formula  space group  system  method  remark  result
AlPO4  I-4  neutral interstitial copper, -1.5% biaxial strain in the (001) plane, 48-atom supercell  DFT-LDA  -  M_tot per cell 1 Bohr magnetons; largest local magnetic moment (spin contribution) 0.835 Bohr magnetons
Pt3Zn3Al2  Pm  -  DFT-LDA  -  electronic density of states near the Fermi level (within about 0.4 eV) 0.293 states/eV per atom
ZrMoN2  P-6m2  carbon on the nitrogen site, 1 out of 18  r2SCAN meta-GGA  -  electronic density of states near the Fermi level (within about 0.4 eV) 0.425 states/eV per atom
TiReS4  -  sheet, under -0.75% of biaxial strain in its plane  DFT (PBE)  -  WF 5.76 eV
zinc-blende CdTe  F-43m  Mn substituting for Cd, 1 in 16  DFT (PBEsol)  -  lattice constant a 6.477 Å; average distance from the dopant site to its 4 nearest neighbors 2.687 Å; volumetric strain based on volume per atom -0.892 %
HfNi4As2  -  slab cut parallel to the (001) plane, about 8 Å thick, orientation given in the ordered crystal's axes, with iron in place of the outermost nickel  revPBE  -  calculated band gap 0.00 eV
SnSi3  P3m1  (11-20) surface, 8.0 Å film, hydrogen-capped  DFT-LDA  -  IP 4.84 eV
La2BiAlO6  R-3  -  DFT (PBE)  -  C33 188.9 GPa; C44 32.16 GPa; isotropic Poisson ratio (VRH) 0.337; longitudinal acoustic velocity (polycrystalline average) 4.983 km/s; polycrystalline shear wave velocity 2.471 km/s; Debye characteristic temperature from elastic data 341.4 K
rhombohedral Bi  -  -  DFT-LDA  doubtful: the k-mesh, or the interpolation on it, may be too coarse  electronic density of states near the Fermi level (within about 0.2 eV) 0.061 states/eV per atom
CoNiSi4  C2/m  (100) facet, t_film = 18.5 Å  r2SCAN meta-GGA  -  WF 5.06 eV
TaNb6C7  R-3m  -  DFT (PBE)  -  electronic density of states near the Fermi level (within about 0.4 eV) 0.371 states/eV per atom
FeI2  -  freestanding sheet, +0.5% in-plane biaxial strain  DFT (PBE)  not the ground state  WF 5.02 eV